At the optB86b-vdW level, the (100) surface of Li2PtF6 (P42/mnm) (9.3 Å film) shows an ionization potential of 8.15 eV.

According to DFT-r2SCAN, rhombohedral Ca4Ga2Al (R-3m) has a volume of 27.8 Å³ per atom.

At the DFT-HSE06 level, the point defect Zn_{Mg} (next to 4 Ag and 4 Mg) in cubic Mg2LaAg (F-43m) (sublattice concentration 1/16) shows a ΔE_sub of 0.25 eV.

At the DFT-HSE06 level, the monoclinic Au6In2Sn(010) surface (C2/m) (t_film = 8.0 Å) (remark: doubtful) shows a density of states within about 0.2 eV of the Fermi energy of 0.276 states/eV per atom.

At the DFT (LDA) level, trigonal Fe5Sn (P-3m1) shows a density of states within about 0.4 eV of the Fermi energy of 0.913 states/eV per atom, a DOS spin polarization near EF of -12.74 % and a maximum atom-resolved spin moment of 2.343 Bohr magnetons.

According to r²SCAN+SOC, the neutral point defect V_{Pt} (site 1 of 5) in tetragonal WPt14Pd (P4/mmm) (32-site supercell) has a density of states within about 0.4 eV of the Fermi energy of 1.107 states/eV per atom.

At the HSE12 level, the monoclinic YInSe3(100) surface (P21/m) (t_film = 20.9 Å) shows a calculated direct gap Eg,dir of 2.770 eV.

At the PBEsol+DMFT level, the neutral point defect Vac_{Nb} (site 2 of 2) in rhombohedral TaNb4VN6 (R3) (48-site supercell) shows a long-time d-shell moment in the paramagnet (maximum over sites) of 0.579 Bohr magnetons and a maximum equal-time d-shell moment of 1.780 Bohr magnetons.

At the PBEsol+DMFT level, the monoclinic MgRuO4(001) surface (P2/c) (t_film = 5.0 Å) shows a long-time d-shell moment in the paramagnet (maximum over sites) of 1.337 Bohr magnetons and a maximum equal-time d-shell moment of 1.996 Bohr magnetons.

According to DFT-PBEsol, orthorhombic CsKMg2SbAs (Imm2) has a direction-averaged hole mass mh (harmonic mean) of 0.530 m0, a G_Hill of 12.77 GPa, a Young's modulus (Voigt–Reuss–Hill average) of 31.47 GPa, a max. Γ phonon freq. (computed cell) of 290.8 cm-1, an energy of mixing ΔE_mix (reference states: CsKMg2Sb2 and CsKMg2As2, both in space group P4mm) of 8.707 meV atom⁻¹ and a νH of 0.232.

At the DFT-HSE06 level, the orthorhombic Nb3N(100) surface (Pnma) (t_film = 8.2 Å) shows a density of states within about 0.2 eV of the Fermi energy of 0.363 states/eV per atom.

At the DFT (LDA) level, the point defect Sb_{Zn} in Sr-hardystonite (Sr2ZnSi2O7) (sublattice concentration 1/4) (remark: doubtful: it includes the strain energy of another functional's geometry) shows a ΔE_sub of 4.61 eV.

At the DFT-PBEsol level, the neutral point defect V_{Ta} (next to 8 Ru, 4 Ta and 2 Ti) in orthorhombic TiTaRu2 (Cmmm) (24-atom simulation cell, with respect to the elemental phases) shows a formation energy of 1.59 eV.

At the DFT-r2SCAN level, the (101) surface of FeCo2Al3 (P4/mmm) (5.4 Å film) shows a density of states within about 0.2 eV of the Fermi energy of 0.411 states/eV per atom, a DOS spin polarization near EF of -12.62 % and a maximum atom-resolved spin moment of 2.777 Bohr magnetons.

At the optB88-vdW level, a (001) thin film of ScPdIn2 (thickness ≈ 11 Å, indices referred to the ordered cell) shows a density of states within about 0.2 eV of the Fermi energy of 0.624 states/eV per atom.

According to DFT-r2SCAN, a neutral vanadium-on-Ge antisite (site 1 of 2) in orthorhombic V12RuGe3 (Pmmm) (32-atom simulation cell, with respect to the elemental phases) has a formation energy of 1.38 eV.

According to DFT-PBEsol, Pt2AgZn2 (P4/mbm) has a density of states within about 0.2 eV of the Fermi energy of 0.268 states/eV per atom.

At the vdW-DF3-opt2 level, the AlB2-type ScB2(10-11) surface (t_film = 17.1 Å) (remark: doubtful: it includes the strain energy of another functional's geometry) shows a surface energy σ of 2.66 J/m^2.

According to DFT-r2SCAN, the point defect Sb_{Se} (site 2 of 3) in a sheet of PtSSe (sublattice concentration 1/9) (remark: doubtful) has a workfunction of 5.50 eV.

According to DFT-HSE06, the point defect Sn_{Pb} (site 2 of 4) in rhombohedral Mg3Pb4S3Se4 (R3m) (25% Sn substitution) has a lattice parameter along the a axis of 4.042 Å, a unit-cell parameter c of 71.10 Å, a mean dopant-site bond length (CN = 6) of 2.974 Å and a ΔV_atom/V_atom of -0.960 %.

According to r²SCAN+rVV10, the neutral point defect V_{Ca} (next to 3 Ca, 1 La and 12 Ni) in rhombohedral Ca3LaNi8 (R3m) (36-atom simulation cell, with respect to the elemental phases) (remark: doubtful: it includes the strain energy of another functional's geometry) has a formation energy of 0.90 eV.

According to DFT-HSE06, rhombohedral Nb3WC4 (R-3m) has a density of states within about 0.2 eV of the Fermi energy of 0.301 states/eV per atom.

According to DFT-HSE06, Zr2Al2Si2C5 (R-3m) has a density of states within about 0.4 eV of the Fermi energy of 0.101 states/eV per atom, a G_Hill of 147.4 GPa, a Young's modulus (Voigt–Reuss–Hill average) of 356.6 GPa, a stiffness matrix element C11 of 427.4 GPa, a stiffness matrix element C12 of 145.6 GPa and a stiffness matrix element C13 of 100.5 GPa.

At the WC level, the neutral point defect V_{O} (site 3 of 4) in tetragonal Ba3ZrTa2O9 (P4/mmm) (30-atom simulation cell, with respect to the elemental phases) (remark: doubtful: it includes the strain energy of another functional's geometry) shows a formation energy of 6.98 eV.

According to r²SCAN+SOC, orthorhombic Nb3V2W3 (Cmmm) has a volume of 16.0 Å³ per atom.

At the DFT-PBEsol level, orthorhombic SnSi3Ge4C8 (Fmm2) shows an enthalpy of formation of 0.21 eV atom⁻¹.

At the DFT-HSE06 level, the point defect Pd_{Ni} in tetragonal VNi2Al (P4/mmm) (sublattice concentration 1/16) shows a ΔE_sub of -0.28 eV.

At the DFT-PBEsol level, the neutral point defect Ti_{Al} in rhombohedral Ti7Al6 (R-3m) (Al-rich limit, 52-atom supercell) shows a formation energy of 1.74 eV.

At the HSE12s level, In substituting for Zn in PdAu2Cu2Zn2 (C2/m) (1 in 8) shows a density of states within about 0.4 eV of the Fermi energy of 0.239 states/eV per atom.

At the EAM (force field) level, the orthorhombic Cu2Al(001) surface (Cmcm) (t_film = 10.6 Å) shows a surface energy σ of 1.19 J/m^2.

According to AM05, Pt4NiAl2Co3 (Amm2) (remark: doubtful: it includes the strain energy of another functional's geometry) has an energy of mixing ΔE_mix (reference states: Pt4NiAl5 and Pt4NiCo5, both in space group Cmmm) of -39.21 meV atom⁻¹.

According to DFT-HSE06, the tetragonal Y3ScIn4(110) surface (P4/mmm) (t_film = 5.1 Å) has a workfunction of 3.59 eV.